Calculated properties

DFT-HSE06 gives Ca4Bi2AsPO12 [Cm] a calculated energy band gap of 4.63 eV.
DFT-PBEsol gives the neutral Na vacancy in NaCu4S4 [P-3m1] (36-atom cell, from the pure elements) an E_form of 1.81 eV.
EAM (force field) gives the (0001) surface of Ta2MoCo9 [P-3m1] (12.4 Å film) a surface energy per unit area of 2.16 J m⁻².
DFT-HSE06 gives the neutral Sn vacancy (site 1 of 2) in HfSn3O8 [Immm] (24-atom cell) a calculated widest band gap in the vicinity of the Fermi level of 1.179 eV, a calculated energy of the lowest unoccupied state relative to the highest occupied state of 0.000 eV, a total magnetization of the cell of 4 Bohr magnetons and a maximum spin magnetic moment on a single atom of 0.731 Bohr magnetons.